At the GLLB-SC level, ordered Mg<sub>0.5</sub>Zn<sub>0.5</sub>Se [P-4m2] shows a calculated E<sub>g</sub> of 3.3 eV.

According to OFR2, SrPtBi<sub>2</sub> [Cmmm] has a calculated E<sub>g</sub> of 0.0 eV.